{"formula": "half-Heusler BiPdY", "xc": "DFT-r2SCAN", "compression modulus [GPa]": 87}
{"formula": "RhLaS₃", "sg": "Pnma", "xc": "DFT-r2SCAN", "compression modulus [GPa]": 99}